Task: estimate the rev-vdW-DF2 result for Cd2GeSe4 (I-42m).
Answer: calculated band-gap energy 1.2 eV

Q: What does HSE06@PBE give for a sheet of PbI2?
A: The calculated Eg (direct) is 3.561 eV.

Q: What does HSE12 give for Ba2ZrGeO6 (P4/mmm) (P4/mmm ordering, 33% unlike pairs) (remark: doubtful: it includes the strain energy of another functional's geometry)?
A: The energy relative to the ordered Fm-3m structure is 52.09 meV per atom.

Q: What does PBEsol+DMFT give for RbNaLiNiO2 (I-4m2)?
A: The maximum PM-phase persistent d-shell moment is 1.006 μB and the largest instantaneous d-shell moment m_inst is 1.163 μB.

Q: What does DFT-LDA give for Hf3Co4Al (R-3m)?
A: The magnetic moment per atom is 0.2 Bohr magnetons per atom.

Q: What does Stillinger-Weber (force field) give for Cd2Zn2Se3Te (C2)?
A: The incompressibility is 60 GPa.

Q: What does BEEF-vdW give for CCl3F3Si (C2/m) (1 GPa)?
A: The conduction-band effective mass is 2.10 mₑ.

Q: What does MACE-MPA-0 (machine-learned potential) give for Pb2Cd2SnSe5 (P-1) (P-1 order with 60% unlike pairs)?
A: The ΔEf is -0.5 eV/atom.

Q: What does r2SCAN meta-GGA give for antifluorite Li2S?
A: The ν (Hill average) is 0.174, the longitudinal acoustic velocity (polycrystalline average) is 7.312 km s⁻¹, the shear sound speed (polycrystalline) is 4.592 km s⁻¹ and the elastic Debye temperature θD is 602.6 K.

Task: estimate the GAM result for Ba2OTe (P4/nmm) ((001) biaxial strain, ε = -2%).
Answer: harmonic mean of the directional hole effective masses 0.503 mₑ, median photon energy hν for optical transitions 4.972 eV, strain energy Es 8.478 meV per atom and mean in-plane stress σ∥ (positive = tensile) -1.934 GPa

Q: What does r2SCAN+D3(BJ) give for C4Cl3CoO4Ge (R3)?
A: The mean atomic volume is 19 A^3/atom.

Task: estimate the rVV10 result for RuN3O3Cl (P63mc).
Answer: harmonic mean of the directional hole effective masses 2.098 mₑ, Hill-averaged shear modulus GH 4.03 GPa, Young's modulus E in the Hill approximation 11.00 GPa, c11 21.34 GPa and c12 9.35 GPa

Task: estimate the EAM (force field) result for Fe5Pt4Ni (Pmmm).
Answer: Hill-averaged shear modulus GH 47.34 GPa, Young's modulus E in the Hill approximation 131.1 GPa, ν (Hill average) 0.384, longitudinal acoustic velocity (polycrystalline average) 4.114 km s⁻¹, shear sound speed (polycrystalline) 1.783 km s⁻¹ and elastic Debye temperature θD 258.6 K

Q: What does vdW-DF-cx give for Li2NiIn (F-43m) (constrained to the Li2PtIn lattice)?
A: The average DOS within approximately ±0.2 eV of the Fermi level is 0.516 states/eV per atom, the average electron speed at the Fermi level is 6.281 10⁵ m/s, the maximum site-projected spin moment is 0.000 μB, the ν (Hill average) is 0.263, the longitudinal acoustic velocity (polycrystalline average) is 3.963 km s⁻¹ and the shear sound speed (polycrystalline) is 2.247 km s⁻¹.

Task: estimate the SevenNet-l3i5 (machine-learned potential) result for Pt2Pd5 (C2/m) (+2% biaxial strain in the (001) plane).
Answer: strain energy Es 7.614 meV per atom and mean in-plane stress σ∥ (positive = tensile) 3.758 GPa

Task: estimate the DFT-LDA result for cubic Mn3Ga (Fm-3m) ((111) biaxial strain, ε = +1%).
Answer: magnetic moment per atom 0.0 Bohr magnetons per atom
Experimentally, Mn3Ga (cubic D0_3, Fm-3m) has a saturation moment per atom of 0.133 μB (film, 300 K, on V-buffered MgO, possible atomic disorder).

Q: What does EAM (force field) give for Ti2Mg5 (R-3m)?
A: The lowest ω_opt(Γ) (< 0 if imaginary) is 43.47 1/cm.

Q: What does rev-vdW-DF2 give for YCl3 (Pmmn)?
A: The median photon energy hν for optical transitions is 7.990 eV.

Q: What does HSE12 give for K2BaMnV2O8 (P-3m1) (+2% biaxial strain in the (11-20) plane, other dimensions held)?
A: The magnetic moment per atom is 0.4 Bohr magnetons per atom.

Q: What does GGA-PBEsol give for TiTaO4 (C2/m)?
A: The magnetic moment per atom is 0.1 Bohr magnetons per atom.

Q: What does r2SCAN meta-GGA give for Ta (Fm-3m)?
A: The average DOS within approximately ±0.2 eV of the Fermi level is 1.107 states/eV per atom and the average electron speed at the Fermi level is 5.852 10⁵ m/s.

Q: What does r2SCAN meta-GGA give for KPdF3 (Pm-3m)?
A: The mean atomic volume is 15 A^3/atom.

Task: estimate the GGA-PBEsol result for a 2D sheet of CuCl2 (in-plane uniaxial ε = +2.4%, ⊥ shortest lattice translation, other dimensions kept constant).
Answer: maximum site-projected spin moment 0.464 μB, strain energy Es 0.333 meV per atom and uniaxial stress (tension positive) 0.222 N/m

Task: estimate the HSE06 hybrid DFT result for Ni5B2 (Cmmm) (spins ferromagnetic).
Answer: average DOS within approximately ±0.4 eV of the Fermi level 0.251 states/eV per atom, spin polarization ratio near the Fermi energy -16.26 % and maximum site-projected spin moment 0.983 μB